Calculated properties

Calculations on Pm-3m BaSnO3(110) on R-3c Ba3W2O9(01-12) with r²SCAN+rVV10 with HSE06 band edges yield a valence band discontinuity ΔEv (positive if higher in BaSnO3) of -0.0760 eV and a conduction band discontinuity ΔEc (positive if higher in BaSnO3) of -2.42 eV.